Q: What does HSE06+D3 give for AlGaSc<sub>2</sub>O<sub>6</sub> [R3m, #160]?
A: The volume is 10 Å³/atom.

Task: estimate the a learned potential, on slabs that it relaxed and DFT didn't result for Rh<sub>3</sub>SrO<sub>6</sub> [C2/m, #12] (face: (1 5 0)).
Answer: mean surface energy of the equilibrium shape, from slabs that a learned potential relaxed and DFT didn't 1.04 J/m², share of the equilibrium shape on its main form of face, from slabs that a learned potential relaxed and DFT didn't 53 %, flatness of the equilibrium shape, from slabs that a learned potential relaxed and DFT didn't 2.49, elongation of the equilibrium shape, from slabs that a learned potential relaxed and DFT didn't 1.02 and sphericity of the equilibrium shape, from slabs that a learned potential relaxed and DFT didn't 0.80

Q: What does r2SCAN+rVV10 give for La<sub>3</sub>PbSb<sub>4</sub>S<sub>12</sub> [P1, #1]?
A: The formation energy is -1.1 eV/atom.

Task: estimate the r2SCAN+U result for the dititanium trioxide(10-1) surface [C2/c, #15] (on: cation).
Answer: adsorption energy of H2O on a metal or metalloid ion -1.09 eV, adsorption energy of NH3 on a metal or metalloid ion -1.19 eV and adsorption energy of H2O on a metal or metalloid ion less that of NH3 0.09 eV

Q: What does DFT-r2SCAN give for Ti<sub>3</sub>LiO<sub>4</sub> [C2/m, #12] (remark: the magnetic order is undecided)?
A: The magnetic moment is 0.0 μB/atom.

Task: estimate the r2SCAN+rVV10 result for CaP<sub>2</sub>O<sub>6</sub>N<sub>2</sub>H<sub>6</sub> [P-3, #147].
Answer: shear modulus 31 GPa and Young's modulus 78 GPa

Task: estimate the DFT-r2SCAN result for NiBO<sub>3</sub> [R-3, #148].
Answer: largest atomic moment 1.53 μB, magnetisation 0.28 T and lead of parallel spins over the best other order 9 meV per magnetic atom

Q: What does r2SCAN+U give for W<sub>4</sub>Na<sub>15</sub>O<sub>20</sub> [P-1, #2]?
A: The shear modulus is 40 GPa and the Young's modulus is 99 GPa.

Q: What does DFT (LDA) give for Nb<sub>2</sub>HfC<sub>2</sub> [R-3m, #166]?
A: The formation energy is -0.7 eV/atom.

Task: estimate the DFT-r2SCAN result for the CoZrSi(112) surface [Pnma, #62].
Answer: work function 4.0 eV

Q: What does DFT-r2SCAN give for the YLaCaO<sub>4</sub>(100) surface [Pnma, #62]?
A: The surface energy is 1.3 J/m2.

Q: What does DFT-PBEsol give for CaHf3N4 [Cmmm]?
A: The formation energy is -1.8 eV/atom.